Simulation summary

crystal & method & remark & result \\
\hline
reaction Ru(EtCp)* → Ru(cyclo[C(CH2CH3)CCHCHCH])* + H* on Ru(10-15) & RPBE//rev-vdW-DF2 & the barrier may be far too high, as the path may not begin at the reactant's lowest pose & activation energy (Ea) relative to the adsorbed reactant state 0.91 eV \\
CH3CH(CH)OH(a) → CH3C(CH)OH(a) + H(a) on the Rh(111) facet & RPBE//rev-vdW-DF2 & - & activation energy (Ea) relative to the adsorbed reactant state 0.47 eV \\
AlH2F(a) → AlH2(a) + F(a) on the Mo(110) facet & optB88-vdW//rev-vdW-DF2 & the same calculation in rev-vdW-DF2 missed its lab check & activation energy (Ea) relative to the adsorbed reactant state 0.99 eV; TS energy vs. gas-phase reactant -1.92 eV \\